Within PBEsol, NaKCl2 (sodium potassium chloride) (Cmcm, No. 63) is found to have an electron effective mass m* of 0.44 mₑ. A (001) film of NiSi (about 9 Å thick, with Pt for the outermost Ni) was studied in optB88-vdW, where its work function φ equals 5.07 eV. Within PBEsol, Na2LiS3 (sodium lithium sulfide) (Amm2, No. 38) is found to have an electron effective mass m* of 0.31 mₑ. The (11-20) facet of lithium bismuthate (R-3c, No. 167) (slab thickness = 8.2 Å) was studied in PBE, where its IP equals 7.20 eV. intermetallic W3Mo2 (C2/m, No. 12) was studied in r2SCAN, where its DOS within ~0.2 eV of E_F equals 0.457 states/eV per atom. Within LDA, InSc2N3 (indium scandium nitride) (Amm2, No. 38) is found to have a theoretical electronic band gap of 1.09 eV. The (110) surface of KF (Fm-3m) (20.6 Å film) was studied in PBEsol, where its avg. NN distance r_NN equals 2.609 Å, its extent of the slab's atomic coordinates along the surface normal equals 18.60 Å and its shortest interatomic distance equals 2.546 Å. The (10-11) facet of trigonal tellurium (slab thickness = 14.8 Å) was studied in PBEsol (remark: doubtful), where its avg. NN distance r_NN equals 2.808 Å and its shortest interatomic distance equals 2.645 Å.